Simulation summary

α-cristobalite SiO2(101) with 4.9 single silanols per nm², band of the Hf-O stretch of OH bonded to Hf (mixed with the bend of OH bonded to Hf; the 2nd highest in wavenumber of 3 such; one mode per cell) at the reacting site before the step Hf-O-H* + InMe3 → Hf-O-InMe2* + CH4 (earlier: HfCl4 binds at O-H and loses Cl as HCl, then H2O replaces the grafted group's Cl with OH, releasing HCl (three times)), 1.6 nm² cell by PBEsol (remark: not checked against measurements; less sure, as it couples to atoms that were held) => infrared intensity (per cell, field normal to the surface) 1.7 km/mol